First-principles data

According to PBEsol, K3Ag3SbAs [R3m] has a formation energy from the elements of -0.32 eV per atom.

At the SCAN level, weberite-type O7TaY3 [No. 20] (remark: doubtful: it includes the strain energy of another functional's geometry) shows a formation energy from the elements of -3.79 eV per atom.

At the r2SCAN level, orthorhombic AsIn3Sb2 [No. 36] shows a formation energy from the elements of -0.07 eV per atom.

At the HSE06 level, monoclinic Ca2Ga4Ge3LaSiY [No. 8] shows a formation energy from the elements of -0.62 eV per atom.